Within r²SCAN+rVV10//rev-vdW-DF2, SiH2Cl/NiSi(111) (Ni/Si termination, acac precoverage 1.9 × 10¹⁴ cm⁻²) (1.54 nm² cell, acac: acetylacetonate) (remark: the same calculation in rev-vdW-DF2 missed its lab check on clean surfaces) is found to have a formation energy (against SiH4(g), HCl(g) and H2(g)) of -1.75 eV. Ta(NH2)(HI) adsorbed on N-terminated ε-TaN(10-11) was studied in r²SCAN+rVV10//rev-vdW-DF2 (remark: the same calculation in rev-vdW-DF2 missed its lab check), where its formation energy (against Ta(s), HI(g), NH3(g) and H2(g)) equals -1.61 eV.